First-principles data

At the rev-vdW-DF2 level, Sn2Pt2S4TeSe3 (#8) (remark: doubtful: it includes the strain energy of another functional's geometry) shows an alloy formation enthalpy from the P2/m parent compounds SnPtS2Te2 and SnPtS2Se2 of 3.575 meV/atom.